First-principles data

r²SCAN+D3(BJ) gives monoclinic Ga4SeS3 (Cm, monoclinic) a direction-averaged hole mass mh (harmonic mean) of 0.431 m_0.

LDA predicts that NbTa2C2 (R-3m) has a volume of 12.3 A^3/atom.

r2SCAN predicts that La2Ag2O5 (C2/m) (-3% biaxial strain in the (100) plane) has a DOS near EF (about ±0.2 eV) of 0.273 states/eV per atom and a direction-averaged in-plane stress σip (positive for tension) of -6.920 GPa.

optB88-vdW predicts that orthorhombic NbPd2 (Immm, orthorhombic) (-1% isotropic strain within the (100) plane) has a DOS near EF (about ±0.2 eV) of 0.610 states/eV per atom and an average Fermi velocity of 5.375 10⁵ m/s.